- CaSe [P6$_3$/mmc]: DFT (LDA) volume 24.8 Å³ per atom